First-principles data

Q: What does EV93 give for K4NiP2S8 in P-1?
A: The calculated direct band gap is 1.285 eV.

Q: What does HSE06 hybrid DFT give for PbClBr in P4/nmm?
A: The calculated direct band gap is 3.927 eV.

Q: What does rev-vdW-DF2 give for Ru4GeSi3 in R3 (at 4 GPa)?
A: The calculated direct band gap is 0.298 eV.

Q: What does WC give for CsScGeBr6 in P312 (at 4 GPa)?
A: The calculated direct band gap is 2.279 eV.

Q: What does HSE06 hybrid DFT give for BaYSe2F in P4/mmm (-3% biaxial strain in the (001) plane)?
A: The calculated direct band gap is 2.688 eV.

Q: What does HSE06+D3(BJ) give for In2BiSbS2 in Cm (-3% uniaxial strain along [010], other dimensions held)?
A: The calculated direct band gap is 1.105 eV, the strain-induced change in total energy is 6.418 meV atom⁻¹ and the σ (uniaxial, tension positive) is -2.588 GPa.

Q: What does HSEsol give for MgCdZnO3 in P-3m1?
A: The calculated direct band gap is 2.587 eV.

Q: What does WC give for CdSiN2 in I-42d (at 20 GPa)?
A: The calculated direct band gap is 2.726 eV.

Task: estimate the HSE06 hybrid DFT result for Cu6SnWSe4S4 in Imm2.
Answer: calculated direct band gap 1.370 eV

Task: estimate the HSE06 hybrid DFT result for BaCaAg2P2 in P-3m1.
Answer: calculated direct band gap 1.062 eV

Task: estimate the r2SCAN meta-GGA result for rhombohedral Al4C3 (-3% biaxial strain in the (10-10) plane, other dimensions held).
Answer: calculated direct band gap 2.244 eV

Task: estimate the GGA-PBEsol result for Mg3Cd3Se5Te in P3m1 (-0.8% uniaxial strain along [0001]).
Answer: calculated direct band gap 0.503 eV

Task: estimate the HSE12s result for SnPtS2Te2 in P2/m (-3.6% uniaxial strain along [100], other dimensions held).
Answer: calculated direct band gap 0.403 eV

Q: What does HSE06 hybrid DFT give for In2GeTe in I-42d (+0.8% biaxial strain in the (001) plane)?
A: The calculated direct band gap is 0.395 eV.

Task: estimate the PBE0-1/3 result for W3Te5Se in Cm (on the lattice of W3Te5S).
Answer: calculated direct band gap 2.654 eV

Q: What does DD-PBE0+SOC give for Be2CdZn3Te6 in P3m1 (+3% shear strain between [1-100] and [11-20])?
A: The calculated direct band gap is 1.801 eV.